Calculations on Ni$_3$Pd(010) (C2/m) (d$_{slab}$ = 7.7 Å) with hybrid DFT (HSE06) (remark: doubtful: it includes the strain energy of another functional's geometry) yield a surface energy γ of 1.7 J/m2.
Calculations on MgCs$_2$Cl$_4$(001) (I4/mmm) (d$_{slab}$ = 8.4 Å) with rev-vdW-DF2 (remark: doubtful: it includes the strain energy of another functional's geometry) yield a surface energy γ of 0.1 J/m2.
With SevenNet-l3i5 (machine-learned potential), we obtain for B2 zirconium cobalt(110) (d$_{slab}$ = 13.3 Å) (remark: not the ground state) a surface energy γ of 1.2 J/m2.
With DFT-LDA, we obtain for the (100) surface of BaS3 (Aea2) (10.3 Å film) (remark: doubtful: it includes the strain energy of another functional's geometry) a surface energy γ of 0.4 J/m2.
With SG4, we obtain for Zn$_6$Y$_2$Ge$_3$(10$\bar{1}$0) (P$\bar{6}$2m) (d$_{slab}$ = 6.5 Å) (remark: doubtful: it includes the strain energy of another functional's geometry) a surface energy γ of 1.2 J/m2.
With DFT (PBEsol), we obtain for Pd$_5$Mo(10$\bar{1}$0) (P$\bar{6}$2m) (d$_{slab}$ = 8.3 Å) a surface energy γ of 2.1 J/m2.
Calculations on the (111) surface of Sc6Sn2N (Fm-3m) (15.4 Å film) with DFT (PBEsol) yield a surface energy γ of 1.3 J/m2.
Calculations on Sn$_5$In$_4$(010) (C2/m) (d$_{slab}$ = 7.2 Å) with DFT (r2SCAN) yield a surface energy γ of 0.3 J/m2.
With BEEF-vdW, we obtain for RuMoV(100) (P4/nmm) (d$_{slab}$ = 4.5 Å) (remark: doubtful: it includes the strain energy of another functional's geometry) a surface energy γ of 3.1 J/m2.
Calculations on the (010) surface of Ba3Cu2O5 (Immm) (4.0 Å film) with DFT (PBEsol) yield a surface energy γ of 0.7 J/m2.
With hybrid DFT (HSE06), we obtain for Al$_2$CuTi(11$\bar{2}$0) (R$\bar{3}$m) (d$_{slab}$ = 5.6 Å) (remark: doubtful: it includes the strain energy of another functional's geometry) a surface energy γ of 1.3 J/m2.
Calculations on the (110) surface of SnGe2Se2Te (Cmc21) (11.4 Å film) with DFT-LDA (remark: doubtful: it includes the strain energy of another functional's geometry) yield a surface energy γ of 0.2 J/m2.
With DFT (r2SCAN), we obtain for the (110) surface of VNi2Al (Fm-3m) (8.1 Å film) a surface energy γ of 2.1 J/m2.
Calculations on CdScCsBr$_6$(11$\bar{2}$0) (P312) (d$_{slab}$ = 7.0 Å) with DFT (PBEsol) yield a surface energy γ of 0.1 J/m2.
With DFT (r2SCAN), we obtain for NbTa$_4$Ti$_2$(010) (P$\bar{1}$) (d$_{slab}$ = 6.1 Å) a surface energy γ of 2.5 J/m2.
Calculations on the (001) surface of CoPd2 (I4/mmm) (16.6 Å film) with SOGGA (remark: doubtful: it includes the strain energy of another functional's geometry) yield a surface energy γ of 1.9 J/m2.
With TM, we obtain for the (11-20) surface of CaYSeS (R3m) (9.9 Å film) (remark: doubtful: it includes the strain energy of another functional's geometry) a surface energy γ of 1.1 J/m2.
With HSE12s+SOC, we obtain for trisodium bismuthide(0001) (P$\bar{3}$c1) (d$_{slab}$ = 14.4 Å) (remark: doubtful: it includes the strain energy of another functional's geometry) a surface energy γ of 0.3 J/m2.
With DFT (r2SCAN), we obtain for ordered AlP$_{0.4}$As$_{0.2}$Sb$_{0.4}$(100) (Imm2) (d$_{slab}$ = 4.1 Å) a surface energy γ of 0.6 J/m2.
With PET-OMat-S (machine-learned potential), we obtain for the (001) surface of MnCo8 (I4/mmm) (3.5 Å film) a surface energy γ of 2.5 J/m2.
Calculations on Cu$_6$NiSc$_2$(001) (C2/m) (d$_{slab}$ = 11.2 Å) with DFT (PBEsol) yield a surface energy γ of 1.5 J/m2.
Calculations on NbTa$_2$(10$\bar{1}$0) (P$\bar{3}$m1) (d$_{slab}$ = 16.1 Å) with WC (remark: doubtful: it includes the strain energy of another functional's geometry) yield a surface energy γ of 2.9 J/m2.
Calculations on Zn$_3$Rh$_2$IrZr$_3$(10$\bar{1}$0) (P$\bar{6}$2m) (d$_{slab}$ = 12.6 Å) with DFT (r2SCAN) yield a surface energy γ of 1.9 J/m2.
Calculations on MgBa$_2$H$_6$(111) (Fm$\bar{3}$m) (d$_{slab}$ = 9.2 Å) with PET-MAD-S 1.6 (machine-learned potential) yield a surface energy γ of 0.3 J/m2.
Calculations on L12 Ni$_3$Pt(311) (Pm$\bar{3}$m) (d$_{slab}$ = 4.3 Å) with hybrid DFT (HSE06) (remark: doubtful: it includes the strain energy of another functional's geometry) yield a surface energy γ of 1.7 J/m2.
Calculations on Al$_3$PdTa$_2$(10$\bar{1}$0) (P6$_3$/mmc) (d$_{slab}$ = 4.5 Å) with DFT (PBEsol) yield a surface energy γ of 2.3 J/m2.
Calculations on Ga$_3$In$_2$N$_3$As$_2$(010) (Cm) (d$_{slab}$ = 7.2 Å) with DFT-LDA (remark: doubtful: it includes the strain energy of another functional's geometry) yield a surface energy γ of 0.9 J/m2.
With MACE-MPA-0 (machine-learned potential), we obtain for the (100) surface of Mn5ZnGa2 (I4/mmm) (9.4 Å film) a surface energy γ of 1.6 J/m2.
Calculations on diindium selenide(0001) (P6$_3$/mmc) (d$_{slab}$ = 16.9 Å) with DFT (r2SCAN) yield a surface energy γ of 0.2 J/m2.
Calculations on the (010) surface of BaVS3 (Cmc21) (11.4 Å film) with DFT (PBEsol) yield a surface energy γ of 0.3 J/m2.
Calculations on AlPtMnTi(110) (F$\bar{4}$3m) (d$_{slab}$ = 8.5 Å) with DFT-LDA (remark: doubtful: it includes the strain energy of another functional's geometry) yield a surface energy γ of 2.7 J/m2.
Calculations on the (101) surface of ZrNi2Ge3 (I4/mmm) (7.7 Å film) with rev-vdW-DF2 (remark: doubtful: it includes the strain energy of another functional's geometry) yield a surface energy γ of 1.7 J/m2.